Si(100)-(2×1):Br with one Br on each dimer atom, etch step (*Si)2(*SiBr)SiBr + Br(g) → (*Si)2SiBr2 + *SiBr• (Br• breaking the Si-Si dimer bond), 1.18 nm² cell by HSE06-D3(BJ)//r²SCAN+rVV10 (remark: not checked against measurements; without the halogen atom's spin-orbit coupling) -> adsorption energy before reaction (negative if bound) -0.30 eV
hydroxylated α-cristobalite SiO$_{2}$(101) with 4.9 single silanols per nm², reaction O-Sn(NMe2)3* + OH → O-Sn(NMe2)2(OH)* + NMe2 (ligand's substitution by a radical; following O-H* + Sn(NMe2)4 → O-Sn(NMe2)3* + HNMe2; the grafted Sn is bonded to one O of the surface), 1.63 nm² cell by rev-vdW-DF2//r²SCAN+rVV10 (remark: not checked against measurements; an electron probably moves on adsorption; the surface has already gained unpaired spins) -> adsorption energy before reaction (negative if bound) -2.17 eV